Computed values

[PET-OMAD-S (machine-learned potential)] SnSi3C2Ge2 in Pmm2 (remark: doubtful: it relaxed to a cell whose proportions differ from the given one's by over 8%): formation energy per atom = 0.4 eV/atom
[PBE+D3] Ag4I3Cl in Pm-3m (remark: doubtful: it includes the strain energy of another functional's geometry): formation energy per atom = -0.4 eV/atom
[r2SCAN] EuSrSe2 in P4/mmm (remark: doubtful: it includes the strain energy of another functional's geometry): formation energy per atom = -2.4 eV/atom
[SevenNet-l3i5 (machine-learned potential)] RuRhCo2 in P3m1: formation energy per atom = 0.1 eV/atom
[MACE-MPA-0 (machine-learned potential)] PbSrTi2O6 in Amm2: formation energy per atom = -2.9 eV/atom
[MACE-MPA-0 (machine-learned potential)] PbCu2O2 in I41/amd: formation energy per atom = -0.8 eV/atom
[r2SCAN] TiGeO4 in P-4m2 (remark: doubtful: it includes the strain energy of another functional's geometry): formation energy per atom = -2.4 eV/atom
[MACE-MPA-0 (machine-learned potential)] CaPbHf2O6 in P4/mmm: formation energy per atom = -3.1 eV/atom
[r2SCAN] HfZr3S8 in I-42m (remark: doubtful: it includes the strain energy of another functional's geometry): formation energy per atom = -1.6 eV/atom
[r2SCAN] Ga3AlAs3Sb in P3m1 (remark: doubtful: it includes the strain energy of another functional's geometry): formation energy per atom = -0.4 eV/atom
[PBE] vanadium(IV) oxide(R): formation energy per atom = -2.4 eV/atom; vs lab value: formation enthalpy = -713 kJ/mol (tetragonal)
[PBE] ZnSnPAs in Pmm2: formation energy per atom = -0.2 eV/atom